Calculated properties

Cleavage through a sheet of interstitial Cu in the (111) plane of Si [Fd-3m] (1.95 Cu per nm² or 1 per 4 primitive cells of the plane, neutral cell, cut between atomic planes 2.36 Å apart) was studied in PBEsol on rescaled r2SCAN geometries (remark: not checked against measurements; may depend on the slab's thickness; less certain, as the guest may lift the face's reconstruction), where its segregation energy per Cu atom from the bulk to the relaxed fracture surface (negative for an embrittler) equals -1.25 eV and its relative shift of the relaxed separation work from the pure-crystal value equals -13.7 %.